## Ce6Ni6P17 (I-43m)
r²SCAN results
remark: the magnetic order is undecided
largest site-resolved magnetic moment: 0.91 μ_B
spontaneous magnetization: 0.04 T
abs((N_↑ − N_↓)/(N_↑ + N_↓)) at E_F: 9 %

## NaMn2AsTe (P4mm)
r²SCAN results
largest site-resolved magnetic moment: 4.01 μ_B
spontaneous magnetization: 0.00 T
E(lowest non-FM order) − E(FM): -420 meV per magnetic atom

## NiMn2VO6 (P1)
r2SCAN+rVV10 results
largest site-resolved magnetic moment: 3.73 μ_B
E(lowest non-FM order) − E(FM): -51 meV per magnetic atom

## Y2Co15Cu2 (R-3m)
r²SCAN results
largest site-resolved magnetic moment: 1.91 μ_B
spontaneous magnetization: 1.22 T
abs((N_↑ − N_↓)/(N_↑ + N_↓)) at E_F: 55 %
E(lowest non-FM order) − E(FM): 155 meV per magnetic atom

## CoF3 (Ibam)
HSE06 results
largest site-resolved magnetic moment: 3.17 μ_B
spontaneous magnetization: 0.00 T
E(lowest non-FM order) − E(FM): -170 meV per magnetic atom
lab value: CoF3 (R-3c): ordered moment 4.4 μB (for Co, 4.2 K)

## Ba3NiS5 (P63/m)
r²SCAN results
largest site-resolved magnetic moment: 1.46 μ_B
spontaneous magnetization: 0.00 T
E(lowest non-FM order) − E(FM): -28 meV per magnetic atom

## GdYb4O4 (I4/m)
r²SCAN results
largest site-resolved magnetic moment: 7.09 μ_B
spontaneous magnetization: 0.00 T
abs((N_↑ − N_↓)/(N_↑ + N_↓)) at E_F: 0.0 %
E(lowest non-FM order) − E(FM): -47 meV per magnetic atom

## TiVCl4 (P2/c)
r2SCAN+U+rVV10 results
largest site-resolved magnetic moment: 2.38 μ_B
spontaneous magnetization: 0.00 T
E(lowest non-FM order) − E(FM): -141 meV per magnetic atom

## K2ScCrO4 (R-3m)
r2SCAN+U results
remark: the magnetic order is undecided
largest site-resolved magnetic moment: 2.55 μ_B
spontaneous magnetization: 0.34 T
E(lowest non-FM order) − E(FM): 0.0 meV per magnetic atom

## Tl2NiFeCl6 (P4/mmm)
r2SCAN+U+rVV10 results
largest site-resolved magnetic moment: 3.55 μ_B
spontaneous magnetization: 0.00 T
E(lowest non-FM order) − E(FM): -106.3 meV per magnetic atom

## NaFeMo2O8 (C2/m)
r2SCAN+U results
largest site-resolved magnetic moment: 4.02 μ_B
spontaneous magnetization: 0.00 T
E(lowest non-FM order) − E(FM): -4 meV per magnetic atom

## VBr3 (P-1)
HSE06 results
largest site-resolved magnetic moment: 1.84 μ_B
spontaneous magnetization: 0.18 T

## Cu2MnGeTe4 (I-42m)
r²SCAN results
largest site-resolved magnetic moment: 4.34 μ_B
spontaneous magnetization: 0.00 T
E(lowest non-FM order) − E(FM): -13 meV per magnetic atom

## NaMn2F6 (P42nm)
r2SCAN+U results
largest site-resolved magnetic moment: 4.12 μ_B
spontaneous magnetization: 0.00 T
E(lowest non-FM order) − E(FM): -16.2 meV per magnetic atom

## BaTcI6 (R-3m)
r2SCAN+rVV10 results
largest site-resolved magnetic moment: 2.28 μ_B
spontaneous magnetization: 0.00 T
E(lowest non-FM order) − E(FM): -17 meV per magnetic atom

## CoBO2F (C2)
r2SCAN+rVV10 results
largest site-resolved magnetic moment: 2.48 μ_B
spontaneous magnetization: 0.00 T
E(lowest non-FM order) − E(FM): -27 meV per magnetic atom

## LaCo5P3 (Cmcm)
r²SCAN results
largest site-resolved magnetic moment: 0.92 μ_B
spontaneous magnetization: 0.32 T
abs((N_↑ − N_↓)/(N_↑ + N_↓)) at E_F: 32 %
E(lowest non-FM order) − E(FM): 6 meV per magnetic atom

## CsCeTa2O7 (P4/mmm)
r²SCAN results
largest site-resolved magnetic moment: 0.97 μ_B
spontaneous magnetization: 0.07 T
E(lowest non-FM order) − E(FM): 2 meV per magnetic atom

## Li8Fe3Pd9 (P4/mmm)
r²SCAN results
remark: the magnetic order is undecided
largest site-resolved magnetic moment: 3.19 μ_B
spontaneous magnetization: 0.42 T
abs((N_↑ − N_↓)/(N_↑ + N_↓)) at E_F: 29 %
E(lowest non-FM order) − E(FM): 1 meV per magnetic atom

## SrEuN (R3m)
r2SCAN+rVV10 results
remark: the magnetic order is undecided
largest site-resolved magnetic moment: 6.57 μ_B
spontaneous magnetization: 0.00 T
abs((N_↑ − N_↓)/(N_↑ + N_↓)) at E_F: 0.0 %
E(lowest non-FM order) − E(FM): -2 meV per magnetic atom

## Li4CuFe3O8 (R-3m)
r2SCAN+U results
largest site-resolved magnetic moment: 4.00 μ_B
spontaneous magnetization: 1.38 T
E(lowest non-FM order) − E(FM): 2.3 meV per magnetic atom

## EuPt2In (Cmc21)
GGA-PBE results
largest site-resolved magnetic moment: 6.61 μ_B
spontaneous magnetization: 0.00 T
abs((N_↑ − N_↓)/(N_↑ + N_↓)) at E_F: 0.0 %
E(lowest non-FM order) − E(FM): -2 meV per magnetic atom

## RbKPd2F6 (P4/mmm)
r²SCAN results
largest site-resolved magnetic moment: 1.21 μ_B
spontaneous magnetization: 0.00 T
E(lowest non-FM order) − E(FM): -379 meV per magnetic atom

## Ba2HfReO6 (P4/mmm)
r²SCAN results
largest site-resolved magnetic moment: 1.21 μ_B
spontaneous magnetization: 0.00 T
E(lowest non-FM order) − E(FM): -421 meV per magnetic atom